Calculated properties

Zr4C2SO in R-3m / DFT (r2SCAN) / atomic volume: 14.1 Å^3/atom